Within DFT (PBE), CaBe2Ge2-type Ir2LaSi2 is found to have a formation energy of -1.0 eV/atom. Cu2SrS2 (C2/m, no. 12) was studied in r2SCAN meta-GGA, where its formation energy equals -1.1 eV/atom. Re2NbB6 (Cmcm, no. 63) was studied in r2SCAN meta-GGA, where its formation energy equals -0.4 eV/atom. CoCuF6 (C2/c, no. 15) was studied in r2SCAN+U, where its formation energy equals -1.9 eV/atom. AlCdCl4 (P-3, no. 147) was studied in r2SCAN+rVV10, where its formation energy equals -1.6 eV/atom. Lu4Ir7Ge6 (Im-3m) was studied in DFT (PBE), where its formation energy equals -0.8 eV/atom. Within r2SCAN meta-GGA, Sc2BeGeSi (Cmmm) is found to have a formation energy of -0.6 eV/atom. TiHgLu2O6 (R3, no. 146) was studied in r2SCAN meta-GGA, where its formation energy equals -3.0 eV/atom. Within r2SCAN+rVV10, VTl3Se2S2 (Fmm2, no. 42) is found to have a formation energy of -0.7 eV/atom. Within HSE06 hybrid DFT, TaRbCs2S4 (P2_1/c, no. 14) is found to have a formation energy of -1.4 eV/atom. Within DFT (PBE), AlSc3N (Pm-3m, no. 221) is found to have a formation energy of -1.1 eV/atom. Within r2SCAN+rVV10, SrPt2Sb2 (P4/nmm) is found to have a formation energy of -0.8 eV/atom. HfHgF6 (R-3, no. 148) was studied in r2SCAN+rVV10, where its formation energy equals -3.1 eV/atom. rubidium hexafluoroarsenate (R-3, no. 148) was studied in r2SCAN meta-GGA, where its formation energy equals -2.7 eV/atom. MoAgF6 (P4_2/mcm, no. 132) was studied in r2SCAN+U, where its formation energy equals -2.3 eV/atom. VNbOBr5 (P1, no. 1) was studied in r2SCAN+rVV10, where its formation energy equals -1.4 eV/atom. Within r2SCAN meta-GGA, Pd3La3AsP2 (P6_3/mmc, no. 194) is found to have a formation energy of -1.4 eV/atom. zirconium diiodide (R3m, no. 160) was studied in r2SCAN+rVV10, where its formation energy equals -1.0 eV/atom. As measured, ZrI2 (phase not stated) has a formation enthalpy of -259 kJ/mol (298 K). Within vdW-DF-cx, PbSbO2I (C2/m, no. 12) (NSP calculation) is found to have a formation energy of -1.2 eV/atom. Within r2SCAN+rVV10, CrMnTeSeI (Pnma, no. 62) is found to have a formation energy of -0.7 eV/atom. Y2SbS3I3 (P2_1/m, no. 11) was studied in r2SCAN+D4, where its formation energy equals -1.5 eV/atom. Within r2SCAN+rVV10, Pb2PdF6 (Cmce) is found to have a formation energy of -2.2 eV/atom. Ta2Na8S9 (P-1, no. 2) (NSP calculation) was studied in r2SCAN meta-GGA, where its formation energy equals -1.3 eV/atom. Within r2SCAN+U, FeLi3O4 (Cmmm, no. 65) is found to have a formation energy of -1.7 eV/atom. LuTl2Cl5 (P2_1/m, no. 11) was studied in r2SCAN+rVV10, where its formation energy equals -1.9 eV/atom. Pt2CaO4 (P4_2/mmc, no. 131) was studied in r2SCAN+rVV10, where its formation energy equals -1.4 eV/atom. Ca5Pb3 (P63/mcm) was studied in r2SCAN+rVV10, where its formation energy equals -0.7 eV/atom. potassium hydrogen sulfide (P4/nmm, no. 129) was studied in r2SCAN meta-GGA, where its formation energy equals -0.9 eV/atom. Experimentally, KHS (R-3m) has a formation enthalpy of -63.2 kcal/mol (298 K). Within r2SCAN meta-GGA, SrEuC2O6 (R3m, no. 160) is found to have a formation energy of -2.4 eV/atom. AlCu3Pt4 (I4/mmm, no. 139) was studied in r2SCAN meta-GGA, where its formation energy equals -0.5 eV/atom. Within DFT (PBE), Ir2LaB2 (Fddd, no. 70) is found to have a formation energy of -0.7 eV/atom. V2SiC (P6_3/mmc, no. 194) was studied in r2SCAN meta-GGA, where its formation energy equals -0.6 eV/atom.